When Ag4CuNiAl2Te8 in #5 is calculated with DFT (LDA) (remark: doubtful: it includes the strain energy of another functional's geometry), the formation energy referenced to the I-4 phases of Ag2CuAlTe4 and Ag2NiAlTe4 is -1.385 meV per atom.